Calculated properties

rubidium dibromoiodide (RbIBr2) (R-3m, No. 166), +1.2% axial strain in the [0001] direction by MS1 → strain-induced change in total energy 0.237 meV/atom, applied uniaxial stress (σ > 0 for tension) 0.103 GPa
SiO2 (Cc) by HLE17 → conduction-band effective mass 0.60 m0 [measured: SiO2 (amorphous): electron mass = 0.5 m_e (film, tunnelling effective mass, thermally grown thin oxide, Fowler-Nordheim tunnelling)]
intermetallic NbNi4 (R-3m, No. 166) by BEEF-vdW → heat of formation 0.11 eV atom⁻¹
Li10SiP2Se12 (P4_2mc, No. 105), uniaxial strain ∥ [100]: +1%, transverse dimensions constant by DFT (r2SCAN) (remark: doubtful) → mh* (harmonic average over directions) 2.815 m0
GaAl4NP4 (Imm2, No. 44), +2% axial strain in the [001] direction by PBEsol+D3(BJ) → calculated bandgap energy 0.48 eV
intermetallic TiRuAl2 (F-43m, No. 216), +2.25% (111) biaxial strain by WC → calculated minimum vertical band gap 0.397 eV
4H-SiC (P63mc), +4.5% shear strain between [1-100] and [11-20] by GFN1-xTB (tight binding) → mh* (harmonic average over directions) 1.019 m0, strain-induced change in total energy 9.767 meV/atom, shear stress 6.152 GPa [measured: unstrained SiC (4H, P63mc): hole mass = 1 m_e (density-of-states)]
SrIn (Pm-3m) by hybrid DFT (HSE06) → bulk modulus K 29 GPa
intermetallic CoAg7 (Fm-3m, No. 225) by rVV10 (remark: not the ground state) → N(E) within ~0.2 eV of EF 0.431 states/eV per atom, spin polarization P close to the Fermi level -30.69 %, largest local spin magnetic moment μ_spin 1.858 μ_B
magnesium vanadium oxide (MgVO2) (C2/m, No. 12) by hybrid DFT (HSE06) → magnetic moment per atom 0.00 μB per atom
SrCaSe4 (P4/nbm) by BLYP+D3 → mh* (harmonic average over directions) 0.436 m0
intermetallic MgTaAu6 (P4/mmm, No. 123) by hybrid DFT (HSE06) → heat of formation -0.05 eV atom⁻¹